DFT results

Ba1 Na1 O4 V1 (#63) by r2SCAN -> energy above hull 80 meV/atom, cohesive energy 5.50 eV/atom, density 3.82 g/cm³
orthorhombic As2O5 by r2SCAN -> electron density of states mass 0.41 m_e, effective density of conduction states at 300 K 6.7e+18 per cm³, distance to the next conduction band 1.89 eV, hole mass 7.3 m_e, hole density of states mass 8.6 m_e, effective density of valence states at 300 K 6.3e+20 per cm³
Al1 P3 Sr3 (#62) by r2SCAN + spin-orbit coupling -> valence spin splitting 0.00 meV, valence spin splitting coefficient α 0.00 eV Å, conduction spin splitting 0.00 meV, conduction spin splitting coefficient α 0.00 eV Å
O6 Pt1 Rb1 Te1 (#149) by r2SCAN -> volume 16.8 Å³/atom
Ru1 Zr3 (#71) by r2SCAN -> elastic constant (C44) 66.3 GPa, elastic constant (C55) 70.8 GPa, elastic constant (C66) 39.0 GPa
Fe1 Mn1 O6 Si2 (#15) by r2SCAN+U -> elastic constant (C46) 2.8 GPa
Li4 P4 Ra3 (#71) by r2SCAN -> electron density of states mass 1.3 m_e, effective density of conduction states at 300 K 3.8e+19 per cm³, distance to the next conduction band 0.62 eV, hole mass 0.55 m_e, hole density of states mass 1.4 m_e, effective density of valence states at 300 K 4e+19 per cm³
Li2 O5 Si2 (#60) by HSE06 -> theoretical band gap 7.27 eV
Ba1 Ni4 Sb2 (#166) by r2SCAN -> unscreened plasma energy of free electrons 3.51 eV, least unscreened plasma energy over polarisations 1.35 eV, lowest plasmon 12.60 eV, plasmonic quality −ε1/ε2 at 633 nm 0.34, sunlight absorbed by an opaque piece 46 %, daylight through a 10 nm film 44 %
Ga2 Mg2 S3 Se2 (#164) by r2SCAN+rVV10 shifted to the HSE06 gap -> refractive index at long wavelengths 2.39, electronic permittivity 5.69, refractive index at 589 nm 2.51, birefringence at long wavelengths 0.042, birefringence at 589 nm 0.044, onset of direct absorption at 1 per μm 2.95 eV
Ag2 Al1 Zn3 (#15) by r2SCAN -> volume 15.4 Å³/atom
Al5 Ni1 (#140) by r2SCAN -> resistivity times mean free path along worst axis 23.9 ×10⁻¹⁶ Ω m²